First-principles data

According to r²SCAN, monoclinic Sn2HfO4 (P2_1/c, #14) has an E_form of -2.38 eV atom⁻¹.